First-principles data

DFT-HSE06 predicts that the C-Y pair (CO–YHf) in baddeleyite-type HfO2 (in its lowest form at each charge) (remark: not checked against measurements) has a relaxation volume (charge +2, Fermi level at the valence band top) of 4.5 Å³ and a relaxation volume (charge +2, Fermi level at the conduction band bottom) of 4.7 Å³.

DFT-r2SCAN gives C on O's site near the interface of amorphous SiO2 on amorphous InGaZnO4 (1.7 Å into the amorphous InGaZnO4 from interface 1) (remark: one site in one model; a metastable level in HSE06; the glass itself may hold the carrier; includes a wider rearrangement of the stack; the same calculation in HSE06 missed its lab check) a transition level above valence band of amorphous InGaZnO4 (+3/+2) of 1.00 eV.